Calculated properties

ZnBeGaPN4 (No. 7), Hf substituting for Ga (Hf_Ga); the study of a defect in HSE06 (with r2SCAN's lattice and size correction); ionisation energy of the Hf donor (E_CBM − ED) from HSE06: 0.80 eV; acceptor transition level of the defect above the valence band maximum (HSE06): 5.16 eV; distance of the deepest charge transition level from the closer band edge, calculated with HSE06: 0.80 eV